Simulation summary

orthorhombic Ca2 Ge1 Pd4 Sb2 Si1 (space group Amm2, no. 38) by BEEF-vdW → density of states within about 0.2 eV of the Fermi energy 0.455 states/eV per atom
TiNb (space group I4/mmm) by WC → density of states within about 0.2 eV of the Fermi energy 1.833 states/eV per atom
cubic Mg1 Pt1 Sn1 (space group F-43m, no. 216) by WC → density of states within about 0.2 eV of the Fermi energy 0.430 states/eV per atom, ⟨v_F⟩ 9.621 10⁵ m/s
cubic Pd1 Ru1 Si2 (space group Fm-3m, no. 225), at the lattice parameters of RuPdGa2 by PBEsol → density of states within about 0.2 eV of the Fermi energy 0.949 states/eV per atom, ⟨v_F⟩ 3.738 10⁵ m/s, direction-averaged Drude plasma frequency 6.593 eV, bulk resistivity × MFP, directional mean 6.887 10⁻¹⁶ Ω m²
rhombohedral B3 In1 P4 (space group R3m, no. 160), under 10 GPa pressure by HSE12 → density of states within about 0.2 eV of the Fermi energy 0.095 states/eV per atom
V5Cr (space group P4/mmm) by LDA+SOC → density of states within about 0.2 eV of the Fermi energy 1.530 states/eV per atom
orthorhombic Ga1 Ni4 Ti1 (space group Cmmm, no. 65) by HSEsol → density of states within about 0.2 eV of the Fermi energy 0.539 states/eV per atom
Cu2Zn4GeSi (space group P-6m2), on the lattice of Rh2Zn4GeSi by r2SCAN → density of states within about 0.2 eV of the Fermi energy 0.300 states/eV per atom
NiCo5 (space group P2/m) by PBEsol → density of states within about 0.2 eV of the Fermi energy 1.081 states/eV per atom, near-E_F spin polarization -71.51 %, G_Hill 114.1 GPa, Hill-averaged Young's modulus 295.8 GPa, maximum spin magnetic moment on a single atom 1.679 μ_B, Poisson's ratio from the Hill-averaged bulk and shear moduli 0.296
Sn2S2SeTe (space group P3m1) by HSE06 → density of states within about 0.2 eV of the Fermi energy 0.158 states/eV per atom
Ru2NiCu (space group R-3m) by r2SCAN → density of states within about 0.2 eV of the Fermi energy 1.187 states/eV per atom, ⟨v_F⟩ 3.369 10⁵ m/s
tetragonal Cu7 Ru1 (space group P4/mmm, no. 123) by PBEsol → density of states within about 0.2 eV of the Fermi energy 0.807 states/eV per atom, G_Hill 52.95 GPa, Hill-averaged Young's modulus 144.9 GPa, elastic modulus C11 213.8 GPa, elastic modulus C12 169.7 GPa, elastic modulus C13 169.2 GPa